Simulation summary

## ZnF2(ads) → ZnF(ads) + F(ads) on the Ru(0001) surface
optB88-vdW//rev-vdW-DF2 results
remark: the same calculation in rev-vdW-DF2 missed its lab check; no saddle was found on the path
Ea along the proposed path (from the adsorbed reactant): 0.23 eV
maximum energy along the proposed reaction path, relative to the gas-phase reactant: -1.64 eV

## the reaction MoO(CH2CHCHCH2)* → Mo(CH2CHCHCH2)* + O* on Mo(110)
rev-vdW-DF2 results
remark: this method missed its lab check; close to its periodic image, so may depend on the cell's size; no saddle was found on the path
Ea along the proposed path (from the adsorbed reactant): 0.72 eV

## Co(CO)4* → Co(CO)3* + CO* on Al/Co-terminated CoAl(110)
r²SCAN+rVV10//rev-vdW-DF2 results
remark: the same calculation in rev-vdW-DF2 missed its lab check; it probably has a faster way to split; no saddle, as the path falls straight to the products; the slab's lower magnetic state isn't used
Ea along the proposed path (from the adsorbed reactant): 0.08 eV
maximum energy along the proposed reaction path, relative to the gas-phase reactant: -3.99 eV

## the reaction SiCl2CH2CHCH2* → SiClCH2CHCH2* + Cl* on Si-terminated MnP-type RhSi(011) (axes b < a < c)
optB88-vdW//rev-vdW-DF2 results
remark: the same calculation in rev-vdW-DF2 missed its lab check; no saddle, as the path falls straight to the products
Ea along the proposed path (from the adsorbed reactant): 0.04 eV

## the reaction CH2C* → CH2* + C* on Si-terminated hexagonal MoSi2(10-11)
rev-vdW-DF2 results
remark: this method missed its lab check; no saddle was found on the path
Ea along the proposed path (from the adsorbed reactant): 1.57 eV

## reaction AlH3(N(CH3)3)* → AlH3* + N(CH3)3* on Al-terminated RuAl(100) precovered with 1.9 tmm per nm², 1.07 nm² cell, tmm: trimethylenemethane
optB88-vdW//rev-vdW-DF2 results
remark: the same calculation in rev-vdW-DF2 missed its lab check on clean surfaces' barriers; no saddle was found on the path
Ea along the proposed path (from the adsorbed reactant): 0.92 eV
maximum energy along the proposed reaction path, relative to the gas-phase reactant: -1.25 eV
change in peak energy of the proposed reaction pathway from the clean surface, both referenced to the gas phase: 0.08 eV

## the reaction Co(PF3)3* → Co(PF3)2* + PF3* on Si-terminated CoSi2(111)
RPBE//rev-vdW-DF2 results
remark: no saddle, as the path falls straight to the products
Ea along the proposed path (from the adsorbed reactant): 0.50 eV

## reaction Co(CH2CHCH2)* → Co* + CH2CHCH2* on Co/Si-terminated CoSi(100) precovered with 8.5 SiCl per nm², supercell area of 1.17 nm²
optB88-vdW//rev-vdW-DF2 results
remark: the same calculation in rev-vdW-DF2 missed its lab check on clean surfaces' barriers; the search may have missed a lower arrangement of the layer; a lower path may have been missed; no saddle, and the path may rise further
Ea along the proposed path (from the adsorbed reactant): 0.43 eV

## W(C2H5)F4(ads) → W(C2H5)F3(ads) + F(ads) on the W(110) surface
rev-vdW-DF2 results
remark: this method missed its lab check; no saddle, as the path falls straight to the products
Ea along the proposed path (from the adsorbed reactant): 0.04 eV

## the reaction AlHCl2* → AlHCl* + Cl* on Al/Ni-terminated NiAl(110)
RPBE//rev-vdW-DF2 results
remark: no saddle was found on the path
Ea along the proposed path (from the adsorbed reactant): 0.56 eV
maximum energy along the proposed reaction path, relative to the gas-phase reactant: -0.61 eV

## the reaction O2* → 2 O* on Ru/Si-terminated CsCl-type RuSi(110)
RPBE//rev-vdW-DF2 results
remark: it probably has a faster way to split; no saddle was found on the path
Ea along the proposed path (from the adsorbed reactant): 0.00 eV
maximum energy along the proposed reaction path, relative to the gas-phase reactant: -0.77 eV

## O3(ads) → O2(ads) + O(ads) on the Ir(111) surface
optB88-vdW//rev-vdW-DF2 results
remark: the same calculation in rev-vdW-DF2 missed its lab check; it probably has a faster way to split; no saddle, as the path falls straight to the products; the top lies below the separated reactants or products
Ea along the proposed path (from the adsorbed reactant): -0.03 eV
maximum energy along the proposed reaction path, relative to the gas-phase reactant: -2.76 eV

## the reaction Ti(NH2)F4* → Ti(HF)(NH)F3* on N/Ti-terminated TiN(100)
optB88-vdW//rev-vdW-DF2 results
remark: the same calculation in rev-vdW-DF2 missed its lab check; no saddle, and the path may rise further
Ea along the proposed path (from the adsorbed reactant): 1.71 eV

## surface reaction Ta(NH2)Cl3(a) → Ta(NH2)Cl2(a) + Cl(a) on the N termination of ε-TaN(10-11)
rev-vdW-DF2 results
remark: this method missed its lab check; no saddle was found on the path
Ea along the proposed path (from the adsorbed reactant): 0.00 eV

## Ir(PF3)(a) → Ir(a) + PF3(a) on the IrAl(110) surface terminated by both Al and Ir
rev-vdW-DF2 results
remark: this method missed its lab check; no saddle, as the path falls straight to the products
Ea along the proposed path (from the adsorbed reactant): 1.09 eV

## surface reaction Al(CH3)2I_ads → Al(CH3)I_ads + CH3_ads on Al3Ta(110), Al termination
rev-vdW-DF2 results
remark: this method missed its lab check; no saddle was found on the path; the top lies below the separated reactants or products
Ea along the proposed path (from the adsorbed reactant): 0.02 eV
maximum energy along the proposed reaction path, relative to the gas-phase reactant: -1.59 eV

## the reaction RhCp(CO)2* → Rh(CO)2* + (Cp)* on Rh(211)
RPBE//rev-vdW-DF2 results
remark: a bond is so stretched that an adsorbate may be little more than its pieces; it probably has a faster way to split; no saddle was found on the path
Ea along the proposed path (from the adsorbed reactant): 0.14 eV

## reaction Al(CH3CH(CH2)CH3)2(CH2CHCH2)* → Al(CH3CH(CH2)CH3)2* + CH2CHCH2* on Al/Rh-terminated RhAl(110)
RPBE//rev-vdW-DF2 results
remark: a bond is so stretched that an adsorbate may be little more than its pieces; the barrier may be far too high, as the path may not begin at the reactant's lowest pose; the path may not begin at the reactant's pose; no saddle was found on the path
Ea along the proposed path (from the adsorbed reactant): 0.52 eV

## reaction Al(C2H5)(hfac)* → Al(C2H5)* + hfac* on Al-terminated θ-CuAl2(001), hfac: hexafluoroacetylacetonate
rev-vdW-DF2 results
remark: this method missed its lab check; no saddle was found on the path
Ea along the proposed path (from the adsorbed reactant): 1.25 eV

## CO* → C* + O* on Al/Sc-terminated Al3Sc(111)
rev-vdW-DF2 results
remark: this method missed its lab check; no saddle, as the path falls straight to the products
Ea along the proposed path (from the adsorbed reactant): 0.49 eV
maximum energy along the proposed reaction path, relative to the gas-phase reactant: -0.68 eV

## SiHI2(a) → SiI2(a) + H(a) on the Si-terminated (112) face of the tetragonal polymorph of WSi2
RPBE//rev-vdW-DF2 results
remark: no saddle, as the path falls straight to the products
Ea along the proposed path (from the adsorbed reactant): 0.48 eV

## Mo(NH)Cl3* → Mo(HCl)NCl2* on the Mo/N-terminated β-Mo2N(001) surface
RPBE//rev-vdW-DF2 results
remark: the program warned about an electronic state; no saddle was found on the path; the top lies below the separated reactants or products
Ea along the proposed path (from the adsorbed reactant): 1.79 eV

## dissociation step *Al(CH3)Cl → *AlCl + *CH3 on the (0001) facet of Co
RPBE//rev-vdW-DF2 results
remark: no saddle, as the path falls straight to the products
Ea along the proposed path (from the adsorbed reactant): 0.42 eV

## reaction Ti(cyclo[CCHCHCHCHCH])* → Ti* + cyclo[CCHCHCHCHCH]* on Al-terminated γ-TiAl(110)
rev-vdW-DF2 results
remark: this method missed its lab check; no saddle was found on the path; the top lies below the separated reactants or products
Ea along the proposed path (from the adsorbed reactant): 1.71 eV